Compound  Space group  Case  Theory  Result  experimental value
BaAl4  I4/mmm  (100) surface  r2SCAN+rVV10  work function 3.47 eV  -
CdBeF$_{4}$  I4$_{1}$/amd, No. 141  -  DFT-r2SCAN  computed band gap 5.89 eV  -
CeMg2Si2-type BaPd$_{2}$As$_{2}$  -  -  DFT-r2SCAN  surface energy of the lowest termination of the easiest face 0.37 J/m²; work function of the lowest termination of the easiest face 3.52 eV  -
Be(OH)$_{2}$  P4$_{2}$/nmc, No. 137  -  r2SCAN+rVV10  density 2.18 g/cm³; energy above competing phases 122 meV/atom; cohesive energy 4.59 eV/atom  Be(OH)2 (P212121): cohesive energy = 517.98 kcal/mol (single crystal, atomization enthalpy at 298.15 K); Be(OH)2 (behoite (β), P212121): density = 1.92 g/cm³ (natural mineral)
Rh/Ru(0001) surface  -  -  RPBE  lowest exchange energy with the second layer 0.43 eV; height of OH above the scaling line -0.07 eV  -
LiBa$_{2}$LuSi$_{2}$  P$\bar{4}$m2, No. 115  -  r2SCAN+rVV10  bulk modulus 38 GPa; shear modulus 21 GPa; Young's modulus 54 GPa  -
Tl$_{2}$ZnI$_{4}$  P2$_{1}$/m, No. 11  -  DFT-HSE06  computed band gap 3.52 eV  -
Si: silicon with 2 Pt and 2 H added, structure b450d7  -  -  Ours   (PBEsol)  energy from the start -1.06 eV  -
AgI-IV  -  -  r2SCAN+rVV10  energy of formation -0.27 eV/atom  AgI (phase not stated): formation enthalpy = -15.14 kcal/mol, or -0.3283 eV/atom (298 K)
BaAc2ZnO5  I4/mcm  -  DFT-r2SCAN  volume 16.5 Å³/atom  -
Ba$_{2}$CrO$_{5}$  C2/m, No. 12  -  DFT-r2SCAN  energy of formation -2.62 eV/atom  -
rock-salt InSe  Fm$\bar{3}$m, No. 225  -  DFT-PBE  density 6.19 g/cm³; energy above competing phases 91 meV/atom; cohesive energy 2.90 eV/atom; states at Fermi level 0.54 per eV per atom  InSe (phase not stated): density = 5.55 g/cm³